Simulation summary

compound; space group; functional; result
TmAuSi; P63/mmc; DFT-PBE; "D_calc 10.81 g/cc; energy above the convex hull of competing phases 13 meV per atom; density of states at the Fermi energy 0.38 per eV per atom"
rhombohedral Be2(BO3)Cl; R-3c, No. 167; DFT-r2SCAN; "D_calc 2.11 g/cc; energy above the convex hull of competing phases -55 meV per atom; cohesion energy 5.98 eV atom⁻¹"
CsSnP; P63mc; optB86b-vdW; D_calc 4.71 g/cc
rhombohedral CoSc2CrO6; R3, No. 146; DFT-PBE; "D_calc 4.75 g/cc; energy above the convex hull of competing phases 75 meV per atom; cohesion energy 6.07 eV atom⁻¹"